1. V3TiN4 in Pm-3m, No. 221: SCAN (remark: doubtful: the cell and its end members may not have kept one structure) ΔE_mix vs. Fm-3m TiN and Fm-3m VN 0.924 meV per atom